Simulation summary

| Compound | Case | Method | Remark | Result |
|---|---|---|---|---|
| cyclo[CH₂CH₂CH₂CH₂CH₂] surface species on molybdenum (321) | - | optB88-vdW//rev-vdW-DF2 | the same calculation in rev-vdW-DF2 missed its lab check | adsorbate binding energy (negative = attractive) -0.67 eV; formation energy ΔE_f with respect to gaseous CH₄ and H₂ 2.81 eV |
| EtSH adsorbed on bare α-Al2O3(0001) | coverage 0.73 per nm², intact | r2SCAN+rVV10 in VASP | not checked against measurements | electronic adsorption energy ΔE_ads, exothermic negative -1.45 eV |
| C₂H₄ on beta-Si₃N₄ (0001) having 6.0 OH/nm² plus 6.0 NH/nm² | coverage 0.67 per nm², intact | rev-vdW-DF2//r2SCAN+rVV10 | not checked against measurements; the surface is metastable, as it has a lower form | electronic adsorption energy ΔE_ads, exothermic negative -0.23 eV |
| HNMe2 adsorbed on bare W(110) | coverage 0.88 per nm², intact | RPA@PBEsol//r2SCAN+rVV10 | not checked against measurements | electronic adsorption energy ΔE_ads, exothermic negative -1.36 eV |
| SiMe(NMe2)3 adsorbed on α-cristobalite SiO2(101) with 4.9 single silanols per nm² | coverage 0.61 per nm², intact | RPBE-D3//r2SCAN+rVV10 | the same calculation in r2SCAN+rVV10 missed its lab check | electronic adsorption energy ΔE_ads, exothermic negative -0.97 eV |
| N2 adsorbed on bare Si(100), with buckled dimers (p(2×2)) | coverage 0.85 per nm², intact | r2SCAN+rVV10 | this method missed its lab check | electronic adsorption energy ΔE_ads, exothermic negative -0.22 eV |
| hydroxylated wurtzite ZnO(10-10) with 3.0 terminal OH, 3.0 bridging OH and 3.0 H₂O per nm², with W(CO)₆ adsorbed | coverage 0.75 per nm², intact | rev-vdW-DF2//r2SCAN+rVV10 | not checked against measurements | electronic adsorption energy ΔE_ads, exothermic negative -0.39 eV |
| Si₂H₆ on 1 ML OH-capped 4H-SiC(0001) (one OH atop each top Si) | coverage 1.02 per nm², intact | RPBE-D3//r2SCAN+rVV10 | not checked against measurements; an idealized termination | electronic adsorption energy ΔE_ads, exothermic negative -0.27 eV |
| Ti(OiPr)4 adsorbed on bare Ru(0001) | coverage 0.63 per nm², intact | vdW-DF2 | the same calculation in r2SCAN+rVV10 missed its lab check | electronic adsorption energy ΔE_ads, exothermic negative -1.73 eV |
| NH₂ adsorbed on the hydroxylated monoclinic HfO₂ (001) surface (7.6 bridging OH/nm²) | coverage 0.95 per nm², intact | rev-vdW-DF2//r2SCAN+rVV10 | not checked against measurements | electronic adsorption energy ΔE_ads, exothermic negative -1.03 eV |
| adsorbed CH₃C(CH₂)CH₃ on ε-TaN(10-11) (N termination) | - | rev-vdW-DF2 | this method missed its lab check | adsorbate binding energy (negative = attractive) -1.93 eV; formation energy ΔE_f with respect to gaseous CH₄ and H₂ 1.37 eV |
| SiCl2 adsorbed on Rh(111) precovered with 7.9 CO per nm² | 1.01 nm² cell | r2SCAN+rVV10//rev-vdW-DF2 | the same calculation in rev-vdW-DF2 missed its lab check on clean surfaces; the slab's lower magnetic state isn't used | adsorbate binding energy (negative = attractive) -3.54 eV; coverage-induced change in adsorption energy from the clean surface (positive if weaker) 0.47 eV |
| SiH₄ on clean β-Ga₂O₃(010) | coverage 0.73 per nm², intact | RPBE-D3//r2SCAN+rVV10 | not checked against measurements; partly dissociated, with a bond stretched by over 18%; the surface is metastable, as it has a lower form; at best metastable, as a reacted form is lower in r2SCAN+rVV10 | electronic adsorption energy ΔE_ads, exothermic negative -0.95 eV |
| C₂H₄ on CH₃C-precovered Ir(111) (3.9 CH₃C/nm²) | 1.03 nm² cell | r2SCAN+rVV10//rev-vdW-DF2 | the same calculation in rev-vdW-DF2 missed its lab check on clean surfaces | adsorbate binding energy (negative = attractive) -1.35 eV; coverage-induced change in adsorption energy from the clean surface (positive if weaker) 0.25 eV |
| NH3 adsorbed on bare tetragonal W2N(001), of the β-Mo2N type | coverage 0.68 per nm², intact | rev-vdW-DF2 | the same calculation in r2SCAN+rVV10 missed its lab check; the surface is metastable, as it has a lower form | electronic adsorption energy ΔE_ads, exothermic negative -1.47 eV |
| adsorbed GaCl₃ on clean NiAl(110) | coverage 1.08 per nm², intact | r2SCAN+rVV10 | this method missed its lab check; counts from the monomer, though the vapour can be largely dimers; at best metastable, as a reacted form is lower in r2SCAN+rVV10 | electronic adsorption energy ΔE_ads, exothermic negative -2.18 eV |